Q: What does DD-r²SCANH give for H2ScBr5 (space group P1)?
A: The calculated Eg^dir is 5.370 eV.

Q: What does HISS give for KScS2 (space group R-3m)?
A: The calculated Eg^dir is 4.320 eV.